Compound; Symmetry; System; Theory; Remark; Result; observed
CoNi; Pm-3m; -; WC; -; "density of states within about 0.2 eV of the Fermi energy 1.778 states/eV per atom; average band velocity magnitude at EF 2.233 10⁵ m/s; spin polarization near EF -79.08 %; maximum site-projected spin moment 1.696 μB"; CoNi (Fm-3m): ordered moment = 1.8 μB (for Co, neutron diffraction)
Hf3C2; P4/mbm; -; HSE06; doubtful; density of states within about 0.2 eV of the Fermi energy 0.502 states/eV per atom; -
WCu5; Amm2; -4.5% biaxial strain in the (100) plane, other dimensions held; r2SCAN; -; "density of states within about 0.2 eV of the Fermi energy 0.469 states/eV per atom; elastic strain energy 83.89 meV atom⁻¹; direction-averaged in-plane stress σip (positive for tension) -26.90 GPa"; -
Mo₄Cu₃; Fmmm; +3.6% [001] uniaxial strain; HSE06; -; density of states within about 0.2 eV of the Fermi energy 0.588 states/eV per atom; -
PtCu3; Pm-3m; -1% biaxial strain in the (110) plane; HSE06; -; "density of states within about 0.2 eV of the Fermi energy 0.256 states/eV per atom; elastic strain energy 2.304 meV atom⁻¹; direction-averaged in-plane stress σip (positive for tension) -2.834 GPa"; -
Ni2Se3; P21/m; on the lattice of Ti2Se3; LDA; -; density of states within about 0.2 eV of the Fermi energy 0.847 states/eV per atom; -
TaMo₂W₃Al₂; C2; -0.5% (001) biaxial strain; r2SCAN; -; "density of states within about 0.2 eV of the Fermi energy 0.293 states/eV per atom; elastic strain energy 1.490 meV atom⁻¹; direction-averaged in-plane stress σip (positive for tension) -2.809 GPa"; -
La2Ir3RhGe4; P-4m2; at 5 GPa; rSCAN; -; density of states within about 0.2 eV of the Fermi energy 0.525 states/eV per atom; -
Cd₃In₂Al; Cmmm; -1.2% (001) biaxial strain; r2SCAN; -; "density of states within about 0.2 eV of the Fermi energy 0.357 states/eV per atom; direction-averaged in-plane stress σip (positive for tension) -0.916 GPa"; -
HfNi₃Si₄; Pm; -4.5% equibiaxial strain in (010), other strain components zero; PBEsol; -; "density of states within about 0.2 eV of the Fermi energy 0.369 states/eV per atom; elastic strain energy 75.60 meV atom⁻¹; direction-averaged in-plane stress σip (positive for tension) -22.05 GPa"; -
ZnIr₂Ge; Fm-3m; -; HSE12; -; density of states within about 0.2 eV of the Fermi energy 0.123 states/eV per atom; -
SrPd₂In; Pmma; +1% (001) biaxial strain; r2SCAN; -; "density of states within about 0.2 eV of the Fermi energy 0.381 states/eV per atom; elastic strain energy 1.682 meV atom⁻¹; direction-averaged in-plane stress σip (positive for tension) 1.206 GPa"; -
Al2ZnN; Cmcm; -; r2SCAN; -; density of states within about 0.2 eV of the Fermi energy 0.185 states/eV per atom; -
Mg₅Ag₃; Cmmm; -; optPBE-vdW; -; density of states within about 0.2 eV of the Fermi energy 0.299 states/eV per atom; -
Lu₃PdNi₂; P4/mmm; +2% (100) biaxial strain; WC; -; density of states within about 0.2 eV of the Fermi energy 0.643 states/eV per atom; -
Co₄RuNi; P-6m2; -; r2SCAN+rVV10; -; "density of states within about 0.2 eV of the Fermi energy 0.786 states/eV per atom; spin polarization near EF -40.27 %; maximum site-projected spin moment 1.895 μB"; -